gas-phase reactant complex of Ta(N(CH3)2)5 + H2O2 -> Ta(N(CH3)2)4(OOH) + HN(CH3)2 (protolysis), S = 0 by ωB97X-D3(BJ) → Ta-N internuclear distance for the bond broken in going from reactants to products 2.13 Å, Ta-N Mayer bond order (bond broken by the reaction) 0.81, H-O internuclear distance for the bond broken in going from reactants to products 1.01 Å, H-O Mayer bond order (bond broken by the reaction) 0.85, tantalum–oxygen distance for the bond that the reaction forms 2.47 Å, Ta–O Mayer BO (bond made in the reaction) 0.38
reactant complex of the gas-phase abstraction Ru(CH2CHCHCH2)(PhEt) + O → Ru(cyclo[C(CH2CH2)CHCHCHCHCH])(CH2CHCHCH2) + OH, triplet; PhEt: ethylbenzene by ωB97X-D3(BJ) → C-H internuclear distance for the bond broken in going from reactants to products 1.10 Å, C-H Mayer bond order (bond broken by the reaction) 0.96, oxygen–hydrogen distance for the bond that the reaction forms 2.80 Å, O–H Mayer BO (bond made in the reaction) 0.00
InP (F-43m, #216), Cd substituting for In at the P core of a 90° Shockley partial, Burgers vector 1/6⟨112⟩, line along ⟨110⟩, glide plane (111), core structure: glide set, with the double-period reconstruction, one defect per 16.7 Å of line by dielectric-dependent r²SCAN hybrid on r²SCAN geometries (remark: the same calculation in r2SCAN missed its lab check in Si; includes the potential of a charged line, which depends on the cell) → dislocation binding energy of the defect with charge -1, positive if attractive 0.61 eV
N/H anion-codoped Pca21 HfO2, N on 3.12% and H on 3.12% of the anion sublattice, stress-free Hf32O60N2H2 supercell, uniform ferroelectric switching through the tetragonal phase by r²SCAN+rVV10 → VTS per cation 33.06 Å^3, calculated band gap (at the transition state) 4.7 eV
4H polytype of SiC (P6₃mc) with beryllium substituted for 2.78% of its carbon atoms (1.3×10²¹ dopants per cm³), neutral dopants periodically arranged on quasi-cubic sites (4 Si neighbors, symmetry 3m), undoped lattice constants from r2SCAN, SOC omitted by LAK on r²SCAN geometries (remark: not checked against measurements) → calculated band gap Eg of the undoped host 3.008 eV
amorphous indium gallium zinc oxide with an atomic ratio of In:Ga:Zn = 2:3:1, O atom (bonded to 1 In and 2 Ga; 3.79 Å from the defect) at interstitial H (charge +1; as a hydroxyl; nearest metals Ga at 2.3 Å, Ga at 2.5 Å, Ga at 2.5 Å, Ga at 2.9 Å and Zn at 3.0 Å) by r²SCAN (remark: such values missed their lab check; a learned potential made the glass; includes a lasting rearrangement of the glass) → ¹⁷O C_Q 4.85 MHz, EFG asymmetry parameter η 0.31
hydroxylated monoclinic HfO2 (-111) with terminal and bridging OH densities of 2.3 and 2.3 nm⁻² respectively, reaction O-H* + O-SiH(NMe2)2* → (O)2SiH(NMe2)* + HNMe2 (later ligand exchange; following O-H* + SiH(NMe2)3 → O-SiH(NMe2)2* + HNMe2; the grafted Si is bonded to one O of the surface), 1.31 nm² supercell by r²SCAN+rVV10 (remark: not checked against measurements; other bonds change too; the by-product is still bonded) → reaction energy to the bound products, pre-desorption 0.81 eV
product complex of the gas-phase ligand exchange MoF5 + Al(N(CH3)2)3 → Mo(N(CH3)2)F4 + Al(N(CH3)2)2F, multiplicity: doublet by ωB97X-D3(BJ) → entropy change from the isolated reactants at 298 K and 1 bar -200.4 J/(mol K), d(Mo–N) of the additional bond between the reactants 2.14 Å, Mayer bond order of the additional Mo–N bond between the two reactants 0.64, d(F–Al) of the additional bond between the reactants 1.77 Å, Mayer bond order of the additional F–Al bond between the two reactants 0.67, overall charge on the first reactant's atoms by Hirshfeld (stockholder) partitioning -0.37 e
W/Zn(0001) (single adatom) by r²SCAN+rVV10 → d_min(adatom–Zn) at the lowest-energy adsorption site 2.37 Å, adatom z coordinate at its ground-state site, with the clean surface's topmost atom at z = 0 1.53 Å, Bader charge at the most stable site 0.03 e, absolute value of the Hirshfeld-projected spin moment on the adatom, most stable site 1.76 μ_B
2H-phase WS2 (P63/mmc) with 4.17% Hf-for-W substitution (dopant concentration 7.7×10²⁰ cm⁻³), ordered uncharged dopants in a bulk layered crystal, r2SCAN+rVV10-optimized lattice of the undoped material, spin-orbit effects ignored by HSE06 on r²SCAN+rVV10 geometries (remark: not checked against measurements) → energy of the conduction-band valley at fractional position 0.25 along the K→H line relative to the conduction-band minimum, undoped host 0.122 eV, variation with doping of Ec − E_CBM for the valley at 0.25 of the way from K to H 0.027 eV
reaction of H3O⁺(aq) with the AlP model cluster Al(OH)2(H2O)-PH2 that hydrolyzes the Al–P bond, 1 M etchant, +3 explicit H2O, hydrolytic cleavage by ωB97M-V/SMD//B3LYP-D4 (remark: this method missed its lab check; includes the metal's uptake of water; the metal may hold too few waters) → electronic energy change on forming the reactant complex from the isolated reactants -77.4 kJ mol⁻¹, electronic energy of the first transition state relative to the separated reactants (2 H transfers) -28.4 kJ/mol, electronic energy of the intermediate relative to the separated reactants (with the bond whole and no new group other than water on the metal) -131.2 kJ/mol, electronic energy of the second saddle point (Al-P breaking) relative to the separated-reactant asymptote -131.6 kJ mol⁻¹, electronic energy of the product complex relative to the isolated reactants -141.5 kJ mol⁻¹
protonolysis reaction InH2F(g) + H2(g) → InH3(g) + HF(g) by transition-state theory with Eckart tunneling on PW6B95-D3(BJ)//ωB97X-D3(BJ) (remark: the same calculation in ωB97M-V missed its lab check on rates) → common logarithm of the high-pressure limiting rate coefficient in cm³ molecule⁻¹ s⁻¹ at 100 °C -23.1, common logarithm of the high-pressure limiting rate coefficient in cm³ molecule⁻¹ s⁻¹ at 200 °C -20.7, common logarithm of the high-pressure limiting rate coefficient in cm³ molecule⁻¹ s⁻¹ at 300 °C -19.2, common logarithm of the high-pressure limiting rate coefficient in cm³ molecule⁻¹ s⁻¹ at 400 °C -18.1
ordered Hf0.5Zr0.5O2 (Pc, #7), vacancy-Y pair (VO–YZr), O site, 1 Hf + 2 Zr neighbours at a mean 2.11 Å, net moment 1 μB at charge -2 and 0 μB at charge -3 by r²SCAN (remark: one charge is never the lowest (negative U); the pair isn't bound at some charges; this method missed its lab check) → charge-state transition level (-2/-3) referenced to the VBM 4.43 eV, charge-state transition level (-2/-3) under the CBM 0.04 eV
an O vacancy near the interface of orthorhombic HfO2(100) on amorphous SiO2, 5.8 Å into the orthorhombic HfO2 from interface 1, total charge 0, reaction: among the atoms of the O vacancy + H2, a step that breaks Hf-H and forms Hf-H and Hf-H by HSE06 (remark: one path at one site in one model; a more direct path may be much lower; the start was held apart, and is no minimum; a doubtful saddle; no saddle lies above both ends; not checked against measurements) → Ea,fwd 0.00 eV
H-covered Ru(0001) (θ = 1 ML, fcc sites), Si atom (in a molecule with no bond to the surface; bonded to 2 N and 2 C) of intact adsorbed SiMe2(NMe2)2, adsorbed at a surface density of 0.99 × 10¹⁴ per cm² by PBEsol ΔSCF on r²SCAN+rVV10 geometries (remark: its lab check passed, but had no case like this; at best metastable, as a reacted form is lower; the hole is probably overscreened in this small cell) → Si 2p3/2 binding energy (referenced to the Fermi level, calibrated to one measured line) 100.66 eV
SiO2/Si3N4 interface, O atom (bonded to 2 Si at 1.64 to 1.65 Å with an angle of 115°; 4.7 Å from the defect's centre; 1.4 Å into the amorphous SiO2 from the interface) at an O vacancy (charge 0; 5.2 Å into the amorphous SiO2 from the interface) in a stack by r²SCAN ΔSCF on HSE06 geometries (remark: atoms' shifts narrowly missed their lab check; one small model of the interface) → O 1s CLS vs. mean BE inside defect-free a-SiO2 -0.26 eV